DFT results

formula & system & theory & remark & result \\
\hline
MgZnO$_2$(Pmc21):Ta_Mg 6.25%, 1.3×10²¹ cm⁻³ & ordered alloy, periodic array of neutral dopants, at the undoped r2SCAN lattice, site symmetry 1, no spin-orbit coupling & r2SCAN & not checked against measurements; another form is close in energy, and other methods may prefer it & E$_F$ − E$_C$ (rigid-band approximation, undoped host at the same electron concentration) 1.096 eV; D(E$_F$) for rigid bands of the pure host at matched electron density 2.3e+21 per eV per cm³ \\
BP (F-43m) with 6.25% of the P atoms replaced by Te (2.7×10²¹ cm⁻³) & neutral dopants in a periodic supercell, undoped r2SCAN lattice parameters, without SOC & LAK on r²SCAN geometries & not checked against measurements & electron Fermi energy (E$_F$ − E$_c$) with the donors replaced by host atoms and their electrons compensated by jellium 0.462 eV \\
tin-doped AlP (F-43m) with a dopant concentration of 7.6×10²⁰ atoms/cm³ (3.12% of the aluminum replaced) & neutral dopants in a periodic supercell, undoped r2SCAN lattice parameters, without SOC & r2SCAN & not checked against measurements & ε$_F$ − ε$_c$ 0.335 eV \\
tin-doped c-BN (F-43m) (Sn on 1.56% of B sites, 1.3×10²¹ Sn atoms per cm³) & neutral dopants in a periodic supercell, undoped r2SCAN lattice parameters, without SOC & r2SCAN & not checked against measurements & electron Fermi energy (E$_F$ − E$_c$) with the donors replaced by host atoms and their electrons compensated by jellium 0.481 eV \\
BAs (F-43m) with Si on 1.56% of the B sites (5.7×10²⁰ cm⁻³) & periodic array of neutral dopants, at the undoped r2SCAN lattice, no spin-orbit coupling & HSE06 on r²SCAN geometries & not checked against measurements & electron Fermi energy (E$_F$ − E$_c$) with the donors replaced by host atoms and their electrons compensated by jellium 0.206 eV \\
α-Ga$_2$O$_3$ (R-3c) with F/(F+O) = 2.08% (1.3×10²¹ cm⁻³) & neutral dopants in a periodic supercell, undoped r2SCAN lattice parameters, without SOC & HSE06 on r²SCAN geometries & not checked against measurements & electron Fermi energy (E$_F$ − E$_c$) with the donors replaced by host atoms and their electrons compensated by jellium 1.335 eV \\
tin-doped GaSb (F-43m) with a dopant concentration of 5.5×10²⁰ atoms/cm³ (3.12% of the gallium replaced) & ordered doping with neutral centers, lattice parameters constrained to undoped r2SCAN+rVV10 values, excluding spin-orbit coupling & LAK on r²SCAN geometries & not checked against measurements & E$_F$ − E$_C$ (rigid-band approximation, undoped host at the same electron concentration) 0.464 eV; D(E$_F$) for rigid bands of the pure host at matched electron density 3.2e+21 per eV per cm³ \\
MgZnO$_2$(Pmc21):Cl_O 6.25%, 2.6×10²¹ cm⁻³ & ordered alloy, periodic array of neutral dopants, site beside 2 Mg and 2 Zn, at the undoped r2SCAN lattice, site symmetry m, no spin-orbit coupling & r2SCAN & not checked against measurements; another form is close in energy, and other methods may prefer it & electron Fermi energy (E$_F$ − E$_c$) with the donors replaced by host atoms and their electrons compensated by jellium 1.576 eV \\
cubic ZnS (F-43m) with Cl on 3.12% of the S sites (8.0×10²⁰ cm⁻³) & periodic array of neutral dopants, at the undoped r2SCAN lattice, no spin-orbit coupling & HSE06 on r²SCAN geometries & not checked against measurements; the sampled k-points may miss some valleys & electron Fermi energy (E$_F$ − E$_c$) with the donors replaced by host atoms and their electrons compensated by jellium 1.058 eV \\
InN (P63mc) with Te on 6.25% of the N sites (2.0×10²¹ cm⁻³) & periodic array of neutral dopants, at the undoped r2SCAN lattice, no spin-orbit coupling & HSE06 on r²SCAN geometries & not checked against measurements & ε$_F$ − ε$_c$ 2.055 eV \\
Si$_3$Ge:Sb (P-4m2, [Sb] = 3.8×10²⁰ cm⁻³, 1.04% of Si sites) & ordered alloy, neutral dopant supercell, mm2 site bonded to 2 Si and 2 Ge, cell not relaxed after doping (undoped r2SCAN lattice), no spin-orbit & LAK on r²SCAN geometries & not checked against measurements; another form is close in energy, and other methods may prefer it; the sampled k-points may miss some valleys & electron Fermi energy (E$_F$ − E$_c$) with the donors replaced by host atoms and their electrons compensated by jellium 0.266 eV \\
GaSb (F-43m) with Se on 6.25% of the Sb sites (1.1×10²¹ cm⁻³) & periodic array of neutral dopants, at the undoped r2SCAN+rVV10 lattice, no spin-orbit coupling & HSE06 on r²SCAN geometries & not checked against measurements; the sampled k-points may miss some valleys & electron Fermi energy (E$_F$ − E$_c$) with the donors replaced by host atoms and their electrons compensated by jellium 0.612 eV \\
BAs (F-43m) with 6.25% of the As atoms replaced by Se (2.3×10²¹ cm⁻³) & neutral dopants in a periodic supercell, undoped r2SCAN lattice parameters, without SOC & HSE06 on r²SCAN geometries & not checked against measurements & electron Fermi energy (E$_F$ − E$_c$) with the donors replaced by host atoms and their electrons compensated by jellium 0.459 eV \\
selenium-doped GaP (F-43m) with a dopant concentration of 7.7×10²⁰ atoms/cm³ (3.12% of the phosphorus replaced) & neutral dopants in a periodic supercell, undoped r2SCAN lattice parameters, without SOC & LAK on r²SCAN geometries & not checked against measurements; the sampled k-points may miss some valleys & ε$_F$ − ε$_c$ 0.219 eV \\
Zn$_2$SnO$_4$ (P$_{4122}$) with 6.25% of the Zn sites occupied by Ce (1.5×10²¹ cm⁻³) & ordered array of neutral impurities, 4 nearest-neighbor O, pure host's r2SCAN lattice, local symmetry 2, spin-orbit coupling neglected & LAK on r²SCAN geometries & not checked against measurements & ε$_F$ − ε$_c$ 1.287 eV \\
ZnO (space group P63mc) doped with 1.2×10²¹ cm⁻³ Ce (2.78% of the Zn sublattice) & neutral dopants repeated periodically, r2SCAN lattice constants of the undoped host, site symmetry m (C$_s$), SOC neglected & TASK on r²SCAN geometries & not checked against measurements; another form is close in energy, and other methods may prefer it & E$_F$ − E$_C$ (rigid-band approximation, undoped host at the same electron concentration) 1.139 eV; D(E$_F$) for rigid bands of the pure host at matched electron density 2e+21 per eV per cm³ \\